| Compound | Symmetry | Functional | Result |
|---|---|---|---|
| WSb2O6 | P-1, No. 2 | the study of doping limits (r2SCAN, against HSE06's band edges) | n-type doping limit (E_CBM − EF) -0.32 eV; E_pin(p-type) − E_VBM 0.96 eV; min(n-type doping limit below CBM, p-type doping limit above VBM) -0.32 eV |
| beta-sodium metagallate | - | the study of doping limits (r2SCAN, against HSE06's band edges) | n-type doping limit (E_CBM − EF) -0.93 eV; E_pin(p-type) − E_VBM 1.09 eV |
| HgAl2Te4 | I-4 | the study of doping limits (r2SCAN+rVV10, against HSE06's band edges) | n-type doping limit (E_CBM − EF) 0.35 eV; E_pin(p-type) − E_VBM 0.37 eV; min(n-type doping limit below CBM, p-type doping limit above VBM) 0.35 eV |
| CdP2 | Pna21 | the study of doping limits (r2SCAN, against HSE06's band edges) | n-type doping limit (E_CBM − EF) -0.05 eV; E_pin(p-type) − E_VBM -0.36 eV |
| SrMg3SnN4 | Cm | the study of doping limits (r2SCAN, against HSE06's band edges) | n-type doping limit (E_CBM − EF) 0.11 eV; E_pin(p-type) − E_VBM 1.14 eV; larger of the n-type and p-type doping limits 1.14 eV |
| PrAsTe | Pnma | the study of doping limits (r2SCAN+rVV10, against HSE06's band edges) | n-type doping limit (E_CBM − EF) -0.676 eV; E_pin(p-type) − E_VBM -0.57 eV |
| BaGa2As2 | P21/c | the study of doping limits (r2SCAN, against HSE06's band edges) | n-type doping limit (E_CBM − EF) 0.21 eV; E_pin(p-type) − E_VBM -0.44 eV |
| wurtzite-stannite SnHgAg2Se4 | - | the study of doping limits (r2SCAN+rVV10, against HSE06's band edges) | n-type doping limit (E_CBM − EF) -0.22 eV; E_pin(p-type) − E_VBM 0.17 eV |
| In2CaGeN4 | I-42m, No. 121 | the study of doping limits (r2SCAN, against HSE06's band edges) | n-type doping limit (E_CBM − EF) -1.25 eV; E_pin(p-type) − E_VBM 1.78 eV; larger of the n-type and p-type doping limits 1.78 eV |
| SnAlO3 | P-31m, No. 162 | the study of doping limits (r2SCAN, against HSE06's band edges) | n-type doping limit (E_CBM − EF) 0.00 eV; E_pin(p-type) − E_VBM 1.76 eV |
| YKTe2 | R-3m, No. 166 | the study of doping limits (r2SCAN+rVV10, against HSE06's band edges) | n-type doping limit (E_CBM − EF) -0.77 eV; E_pin(p-type) − E_VBM -0.32 eV; min(n-type doping limit below CBM, p-type doping limit above VBM) -0.77 eV |
| Mg3(PO4)2 (magnesium orthophosphate) | R-3m, No. 166 | the study of doping limits (r2SCAN, against HSE06's band edges) | n-type doping limit (E_CBM − EF) 2.04 eV; E_pin(p-type) − E_VBM 1.84 eV |
| Ge3AsP2 | C2/m, No. 12 | the study of doping limits (r2SCAN+rVV10, against HSE06's band edges) | n-type doping limit (E_CBM − EF) 0.14 eV; E_pin(p-type) − E_VBM -0.30 eV |
| HfBa4Sb4 | P-43n, No. 218 | the study of doping limits (r2SCAN+rVV10, against HSE06's band edges) | n-type doping limit (E_CBM − EF) 0.06 eV; E_pin(p-type) − E_VBM 0.11 eV |
| Ba3As4 | Fdd2, No. 43 | the study of doping limits (r2SCAN+rVV10, against HSE06's band edges) | n-type doping limit (E_CBM − EF) -0.44 eV; E_pin(p-type) − E_VBM -0.28 eV |
| HfCaN2 | R-3m, No. 166 | the study of doping limits (r2SCAN, against HSE06's band edges) | n-type doping limit (E_CBM − EF) -1.34 eV; E_pin(p-type) − E_VBM 0.42 eV; larger of the n-type and p-type doping limits 0.42 eV |
| kesterite SnBeCu2Se4 | - | the study of doping limits (r2SCAN+rVV10, against HSE06's band edges) | n-type doping limit (E_CBM − EF) 0.45 eV; E_pin(p-type) − E_VBM 0.00 eV; larger of the n-type and p-type doping limits 0.45 eV |
| K2NaBP2 | C2/m | the study of doping limits (r2SCAN, against HSE06's band edges) | n-type doping limit (E_CBM − EF) 0.51 eV; E_pin(p-type) − E_VBM 0.10 eV; min(n-type doping limit below CBM, p-type doping limit above VBM) 0.10 eV |
| ZrS2 (zirconium disulphide) | P-3m1, No. 164 | the study of doping limits (r2SCAN+rVV10, against HSE06's band edges) | n-type doping limit (E_CBM − EF) -0.90 eV |
| Pb2TeO5 | C2/c, No. 15 | the study of doping limits (r2SCAN, against HSE06's band edges) | n-type doping limit (E_CBM − EF) 0.89 eV; E_pin(p-type) − E_VBM 0.86 eV |
| Ag2SrGeSe4 | I222, No. 23 | the study of doping limits (r2SCAN, against HSE06's band edges) | n-type doping limit (E_CBM − EF) 0.80 eV; E_pin(p-type) − E_VBM -1.18 eV |
| BeGeAsP | Cc, No. 9 | the study of doping limits (r2SCAN, against HSE06's band edges) | n-type doping limit (E_CBM − EF) 0.10 eV; E_pin(p-type) − E_VBM -0.30 eV; min(n-type doping limit below CBM, p-type doping limit above VBM) -0.30 eV |
| AlCd2AgSe4 | I-42m, No. 121 | the study of doping limits (r2SCAN, against HSE06's band edges) | n-type doping limit (E_CBM − EF) 0.22 eV; E_pin(p-type) − E_VBM 0.55 eV |
| C6N16 (2,5,8-triazido-s-heptazine) | P6_3/m, No. 176 | the study of doping limits (r2SCAN+rVV10, against HSE06's band edges) | n-type doping limit (E_CBM − EF) 0.61 eV; E_pin(p-type) − E_VBM 0.55 eV |
| β-Ga2O3 | C2/m | the study of doping limits (r2SCAN, against HSE06's band edges) | n-type doping limit (E_CBM − EF) -0.83 eV |
| MgSr2BaSi2O8 | P-3m1, No. 164 | the study of doping limits (r2SCAN, against HSE06's band edges) | n-type doping limit (E_CBM − EF) 1.36 eV; E_pin(p-type) − E_VBM 0.67 eV |
| Al2BeSiN4 | I-42m, No. 121 | the study of doping limits (r2SCAN, against HSE06's band edges) | n-type doping limit (E_CBM − EF) 0.21 eV; E_pin(p-type) − E_VBM 2.48 eV |
| α-elemental boron | R-3m, No. 166 | the study of doping limits (r2SCAN, against HSE06's band edges) | n-type doping limit (E_CBM − EF) -0.37 eV; E_pin(p-type) − E_VBM -1.08 eV; min(n-type doping limit below CBM, p-type doping limit above VBM) -1.08 eV |
| InHgCuTe3 | Cm, No. 8 | the study of doping limits (r2SCAN, against HSE06's band edges) | n-type doping limit (E_CBM − EF) -0.05 eV; E_pin(p-type) − E_VBM -0.01 eV |
| Cu2HgGeSeS3 | Cm | the study of doping limits (r2SCAN, against HSE06's band edges) | n-type doping limit (E_CBM − EF) 0.141 eV; E_pin(p-type) − E_VBM 0.17 eV |
| Ga2CdSiAs4 | I-42m, No. 121 | the study of doping limits (r2SCAN, against HSE06's band edges) | n-type doping limit (E_CBM − EF) 0.20 eV; E_pin(p-type) − E_VBM 0.22 eV |
| HgY2O4 | C2/m, No. 12 | the study of doping limits (r2SCAN, against HSE06's band edges) | n-type doping limit (E_CBM − EF) 0.81 eV; E_pin(p-type) − E_VBM 1.09 eV |